wurtzite AlN, B–Mg complex (B_Al–Mg_Al), defect charge of -1
functional: DFT (r2SCAN)
remark: such values missed their lab check, which had only other elements
Al 2p EB(defective) − EB(pristine) in the initial-state picture for an atom 4.2 Å from the defect centre: -0.63 eV

rhombohedral LaAlO3 in R-3c, Ca on La's site next to a vacancy of O, charge +1
functional: DFT (r2SCAN)
remark: such values missed their lab check, which had only other elements
mean initial-state Al 2p binding energy shift of 2 atoms at 2.6 Å from the defect centre, relative to the pristine crystal: 0.17 eV

α-Al2O3, C–Zr complex (C_O–Zr_Al), defect charge of -1
functional: DFT (r2SCAN)
remark: such values missed their lab check, which had only other elements
initial-state ΔEB(Al 2p), defective minus perfect crystal, for a single atom 2.2 Å from the defect centre (lower signed value of 2 site types there): -1.21 eV
initial-state chemical shift of the aluminum 2p binding energy, referenced to the perfect lattice, for the atom with the higher value of 2 distinct kinds lying 2.2 Å from the centre of the defect: -1.11 eV
Al 2p EB(defective) − EB(pristine) in the initial-state picture for an atom 2.6 Å from the defect centre: -1.29 eV